LAK gives Ru6NiCu2Al5 in P4mm (remark: doubtful: it includes the strain energy of another functional's geometry) a ΔH_f of -0.37 eV atom⁻¹.

HSE predicts that Ba2Ca2SbBiS in I4mm has a calculated largest E_g near the Fermi energy of 1.062 eV and a calculated occupied-unoccupied gap of 1.062 eV.